Compound & Case & Method & Remark & Result \\
\hline
Si2H6(a) → SiH3SiH2(a) + H(a) on the Ru(0001) surface with a preadsorbed silicon density of 11.8 atoms/nm² & A = 1.02 nm² & rev-vdW-DF2 & this method missed its lab check on clean surfaces' barriers; the layer has a lower arrangement that the search missed & barrier height from the adsorbed reactant to the transition state 0.20 eV; transition-state energy referenced to the vapour-phase reactant -0.19 eV \\
the reaction H2O* → OH* + H* on Al-terminated θ-CuAl2(001) & - & optB88-vdW//rev-vdW-DF2 & the same calculation in rev-vdW-DF2 missed its lab check & barrier height from the adsorbed reactant to the transition state 0.29 eV; transition-state energy referenced to the vapour-phase reactant -0.30 eV \\
MoOCl3* → MoOCl2* + Cl* on the Mo/N-terminated β-Mo2N(001) surface & - & r²SCAN+rVV10//rev-vdW-DF2 & the same calculation in rev-vdW-DF2 missed its lab check; may include the slab's own magnetism; it probably has a faster way to split & barrier height from the adsorbed reactant to the transition state 0.22 eV; transition-state energy referenced to the vapour-phase reactant -5.86 eV \\
CH3NHCH2(ads) → CH3NHCH(ads) + H(ads) on the Rh(111) surface & - & rev-vdW-DF2 & this method missed its lab check & barrier height from the adsorbed reactant to the transition state 0.44 eV \\
the reaction BHOC(CH3)(CHC(CH3)(O))* → acac* + BH* on Mo(110) & acac: acetylacetonate & optB88-vdW//rev-vdW-DF2 & the same calculation in rev-vdW-DF2 missed its lab check & barrier height from the adsorbed reactant to the transition state 0.96 eV \\
the reaction HCN* → CH* + N* on Si-terminated hexagonal MoSi2(10-11) & - & r²SCAN+rVV10//rev-vdW-DF2 & the same calculation in rev-vdW-DF2 missed its lab check; a much lower path may exist & barrier height from the adsorbed reactant to the transition state 1.91 eV; transition-state energy referenced to the vapour-phase reactant -0.37 eV \\
NO* + * → N* + O* on Si-terminated CoSi2(111), with * a surface site & - & optB88-vdW//rev-vdW-DF2 & the same calculation in rev-vdW-DF2 missed its lab check & barrier height from the adsorbed reactant to the transition state 0.46 eV \\
elementary step SiH2Br2* + * → SiHBr2* + H* on Mo3Si(110) with Si termination & - & rev-vdW-DF2 & this method missed its lab check; it probably has a faster way to split & barrier height from the adsorbed reactant to the transition state 0.13 eV; transition-state energy referenced to the vapour-phase reactant -1.56 eV \\
the reaction NH2N* → NHN* + H* on Ni(111) & - & rev-vdW-DF2 & this method missed its lab check & barrier height from the adsorbed reactant to the transition state 1.19 eV \\
Cl elimination from cyclo[C(CH2CH3)(SiCl2)CHCHCHCH]* to give cyclo[C(CH2CH3)(SiCl)CHCHCHCH]* + Cl* on the Si-terminated (011) face of IrSi (b < a < c) & - & optB88-vdW//rev-vdW-DF2 & the same calculation in rev-vdW-DF2 missed its lab check & barrier height from the adsorbed reactant to the transition state 0.45 eV \\
dissociation of adsorbed Ir(cyclo[C(CH2)CHCHCHCH]) into Ir* and cyclo[C(CH2)CHCHCHCH]* on Ir(111) & - & optB88-vdW//rev-vdW-DF2 & the same calculation in rev-vdW-DF2 missed its lab check & barrier height from the adsorbed reactant to the transition state 1.14 eV \\
the reaction CHNH2* → CNH2* + H* on N-terminated ε-TaN(10-11) & - & rev-vdW-DF2 & this method missed its lab check & barrier height from the adsorbed reactant to the transition state 0.96 eV \\
reaction TiCpCl* → TiCl* + (Cp)* on N/Ti-terminated TiN(100) & - & RPBE//rev-vdW-DF2 & - & barrier height from the adsorbed reactant to the transition state 2.18 eV \\
elementary step BBB* + * → B2* + B* on RuAl(100) with Al termination & - & r²SCAN+rVV10//rev-vdW-DF2 & the same calculation in rev-vdW-DF2 missed its lab check; the saddle has no imaginary mode on a rigid slab; the top lies below the separated reactants or products & barrier height from the adsorbed reactant to the transition state 1.98 eV \\
bond scission in CCHCHCHC* to give CHCHCHC* and C* on the C49-TiSi2(021) slab terminated by Si atoms (bulk cell with a < c < b) & - & optB88-vdW//rev-vdW-DF2 & the same calculation in rev-vdW-DF2 missed its lab check & barrier height from the adsorbed reactant to the transition state 0.94 eV \\
ZnCl_ads → Zn_ads + Cl_ads on the (110) surface of tungsten & - & RPBE//rev-vdW-DF2 & the saddle is mainly another motion than the bond's breaking & barrier height from the adsorbed reactant to the transition state 0.04 eV \\
CHOH(ads) → COH(ads) + H(ads) on Ni-terminated δ-Ni2Si(100) (axes b < a < c) & - & optB88-vdW//rev-vdW-DF2 & the same calculation in rev-vdW-DF2 missed its lab check & barrier height from the adsorbed reactant to the transition state 0.84 eV \\
reaction Co(iPr-amd)2* → Co(iPr-amd)* + iPr-amd* on Al/Co-terminated CoAl(110) & iPr-amd: N,N'-diisopropylacetamidinate & rev-vdW-DF2 & this method missed its lab check; the program warned about an electronic state; the saddle has no imaginary mode on a rigid slab; DFT didn't follow the whole path & barrier height from the adsorbed reactant to the transition state 0.62 eV \\
dissociation of adsorbed SiN into adsorbed N and Si on Al/Sc-terminated Al3Sc(111) & - & rev-vdW-DF2 & this method missed its lab check & barrier height from the adsorbed reactant to the transition state 0.86 eV \\